DFT results

Crystal & Space group & System & Method & Remark & Result \\
\hline
PtPdGeSi & Pm & - & r2SCAN meta-GGA & - & near-Fermi-level density of states (DOS, window half-width ≈ 0.2 eV) 0.259 states/eV per atom \\
Zn$_{2}$CaS$_{2}$Se & Imm2 & - & DFT (PBEsol) & without LO-TO splitting & ω$_{max}$(Γ) 320 cm⁻¹ \\
ZnHgCdTe$_{3}$ & P3m1 & ε$_{biax}$ = -2.4% in the (0001) plane & Stillinger-Weber (force field) & - & lowest optical phonon frequency at Γ (imaginary shown as negative) 35.95 cm⁻¹ \\
Al$_{2}$In$_{2}$Eu & Imm2 & - & PET-OMat-S (machine-learned potential) & without LO-TO splitting & ω$_{max}$(Γ) 311 cm⁻¹ \\